a (010)-oriented La2NiGaSi2 surface [Imm2, #44] (6.3 Å film) was studied in HSE06, where its work function Φ equals 3.3 eV.
Within HSE06, the (11-20) surface plane of vanadium aluminum carbide (V2AlC) [R3m, #160] (5.8 Å film) is found to have a work function Φ of 4.1 eV.
a (100)-oriented ZrTi3Ge2 surface [I4mm, #107] (5.6 Å film) was studied in HSE06, where its work function Φ equals 3.7 eV.
a (11-20)-oriented SrGa5 surface [P6/mmm, #191] (11.4 Å film) was studied in r2SCAN, where its work function Φ equals 3.4 eV.
Within HSE06, a (0001)-oriented PdAg3 surface [P63/mmc, #194] (11.6 Å film) (remark: doubtful) is found to have a work function Φ of 4.5 eV.
a (001)-oriented YZn2Sn2 surface [Cmcm, #63] (4.3 Å film) was studied in LDA, where its work function Φ equals 4.2 eV.
Within HSE06, a (11-20)-oriented HfTiPd4Al2 surface [P-6m2, #187] (4.2 Å film) is found to have a work function Φ of 4.5 eV.
The (110) surface of Zr2Sn [I4/mmm] (13.1 Å film) was studied in GAM, where its work function Φ equals 4.0 eV.
Within AM05, the (110) surface of Sc2RuIn [P4/mmm] (4.6 Å film) is found to have a work function Φ of 3.5 eV.
A nanosheet of NbMoS2Se2 [C2/m, #12] (1 layer) was studied in HISS (remark: doubtful), where its work function Φ equals 6.0 eV.
a (100)-oriented Zr2InAl surface [I4/mmm, #139] (8.6 Å film) was studied in PBEsol, where its work function Φ equals 3.9 eV.
a (0001)-oriented Pt2AuAg3 surface [P-3m1, #164] (7.1 Å film) was studied in PBEsol (remark: doubtful), where its work function Φ equals 5.0 eV.
a (10-10)-oriented Sc3Pt3CuGe2 surface [P-62m, #189] (22.7 Å film) was studied in r2SCAN, where its work function Φ equals 3.9 eV.
a (10-10)-oriented SrMgAl4 surface [P6/mmm, #191] (4.0 Å film) was studied in r2SCAN, where its work function Φ equals 4.4 eV.
Within r2SCAN, a neutral In vacancy (5-fold site) in a sheet of In2SSeTe (35-atom cell) (remark: doubtful: the cells may differ in a second way, such as a distortion that only some of them made, so their differences needn't come from the stated change) is found to have a work function Φ of 4.6 eV.
a (100)-oriented MgLa2Y surface [I-4m2, #119] (9.9 Å film) was studied in r2SCAN+rVV10, where its work function Φ equals 3.0 eV.